Calculated properties

ScTi2PtN (I4/mcm, No. 140), (100) slab, 8.5 Å slab
functional: r²SCAN+SOC
electron work function: 3.04 eV

Ni9ZnSi2 (P4/mmm), neutral Ni-on-Si antisite, 48-atom cell
functional: DFT-r2SCAN
D(E) averaged from about 0.4 eV below to about 0.4 eV above E_F: 0.698 states/eV per atom
spin polarization around the Fermi energy: -49.80 %
net spin magnetisation per cell: 12.03 Bohr magnetons
maximum site-projected spin moment: 0.951 Bohr magnetons

Li3VF6 (C2/c, No. 15)
functional: TASK
maximum site-projected spin moment: 1.966 Bohr magnetons

Sr2MnO3Cl (P4/nmm, No. 129), (100) slab, 5.8 Å slab
functional: DFT-HSE06
conduction band minimum below the vacuum level: 2.89 eV

Hf2Pt3 (I4/mmm, No. 139), (001) slab, 7.3 Å slab
functional: PET-OMAD-S (machine-learned potential)
surface formation energy: 1.97 J/m2

SrNiGeN (P4/nmm, No. 129)
functional: DFT-HSE06
remark: doubtful
D(E) averaged from about 0.2 eV below to about 0.2 eV above E_F: 0.228 states/eV per atom

FeCoP4 (P2/m), neutral Fe vacancy, 24-atom cell, from the pure elements
functional: MACE-MPA-0 (machine-learned potential)
E_form: 3.29 eV

La4Fe2AlGaC2 (I4/mmm)
functional: DFT-HSE06
remark: doubtful
E_f: -0.23 eV per atom